First-principles data

Ga2TeSe [P3m1], P3m1 order with 33% unlike pairs by vdW-DF-cx (remark: doubtful: it includes the strain energy of another functional's geometry) => energy relative to the P-6m2 order with 33% unlike pairs 0.600 meV/atom